Computed values

Cl4Cs2Mg in I4/mmm, no. 139; MACE-MPA-0+D3(BJ) (machine-learned potential); elastic constant C44: 5.00 GPa; Poisson's ratio (Hill average): 0.312; longitudinal speed of sound in a polycrystal: 3.257 km/s; transverse speed of sound in a polycrystal: 1.703 km/s; elastic Debye temperature: 179.7 K
Fe2MnNi2Pd in P4mm, no. 99; MACE-MPA-0 (machine-learned potential); elastic constant C44: 103.6 GPa; Poisson's ratio (Hill average): 0.309; longitudinal speed of sound in a polycrystal: 5.065 km/s; transverse speed of sound in a polycrystal: 2.664 km/s; elastic Debye temperature: 380.3 K